Computed values

gaseous MoO2Cl(NH2)⁻, doublet, anion of: amidochlorodioxomolybdenum by ωB97X-D3(BJ) (remark: a structure keeps a stray imaginary mode) => ∠N–Mo–O 111 °, θ_O-Mo-O 116 °